DFT results

crystal & symmetry & functional & remark & calculated E$_{gap}$ [eV] & measured \\
\hline
rhombohedral TiNiSi & R3m, #160 & r²SCAN & - & 0.00 & - \\
BaHfTe3 & Pnma & HSE & - & 0.37 & - \\
tetragonal Au$_{2}$IBr & P4$_{2}$cm, #101 & HSE & - & 2.16 & - \\
orthorhombic AlSeBr & Pnnm, #58 & HSE06+D3 & - & 4.05 & - \\
tetragonal Tl$_{2}$CrCl$_{4}$ & I4/mmm, #139 & HSE & - & 0.64 & - \\
monoclinic Rb$_{2}$Be$_{4}$SiAs$_{2}$ & P2/m, #10 & HSE & - & 1.54 & - \\
MnInCrS4 & Imma & r²SCAN & - & 1.44 & - \\
rhombohedral SrBi$_{2}$Te$_{4}$ & R$\bar{3}$m, #166 & r2SCAN+rVV10 & - & 1.10 & - \\
rhombohedral Ag$_{3}$SCl & R32, #155 & HSE & - & 1.53 & - \\
orthorhombic Tl$_{2}$Mg$_{3}$Te$_{4}$ & Ibam, #72 & HSE & - & 2.14 & - \\
cubic KHg$_{2}$In & Fm$\bar{3}$m, #225 & r²SCAN & - & 0.00 & - \\
trigonal Li$_{2}$ZrF$_{6}$ (lithium hexafluorozirconate) & P$\bar{3}$1m, #162 & r²SCAN & - & 7.50 & - \\
KF·2H2O & Pmc21 & HSE & - & 7.27 & - \\
cubic RhAsS & P2$_{1}$3, #198 & G0W0 with spin-orbit coupling & - & 1.85 & RhAsS (phase not stated): band gap = 1.2 eV \\
Sr2Bi2Sn3I10 & R3m & HSE & - & 0.42 & - \\
hexagonal PrZn$_{3}$P$_{3}$ & P6$_{3}$/mmc, #194 & GGA-PBE & 4f levels left out & 0.00 & - \\
monoclinic MgNbO$_{3}$F & Pc, #7 & DD-r2SCANH with spin-orbit coupling & - & 6.61 & - \\
orthorhombic K$_{3}$ScBi$_{2}$ & Ibam, #72 & r2SCAN+rVV10 & - & 1.03 & - \\
trigonal K$_{3}$Zn$_{2}$GaSb$_{3}$ & P31m, #157 & r2SCAN+rVV10 & - & 0.00 & - \\
orthorhombic HgF$_{2}$ (mercuric fluoride) & Pnma, #62 & HSE & - & 2.37 & - \\
trigonal NaReO$_{4}$ (sodium perrhenate) & P3$_{1}$21, #152 & HSE & - & 6.16 & - \\
Ba2HfS4 & I4/mmm & r2SCANh & - & 1.72 & - \\
tetragonal CaSO$_{4}$ (calcium sulfate) & I4$_{1}$/a, #88 & HSE & - & 8.21 & - \\
orthorhombic Nb$_{5}$Ni$_{2}$Os$_{11}$ & Cmmm, #65 & r²SCAN & - & 0.00 & - \\